First-principles data

* CoMoTa₂ (Fm-3m): PET-OMat-S (machine-learned potential) (remark: without LO-TO splitting) highest zone-center phonon 229 cm-1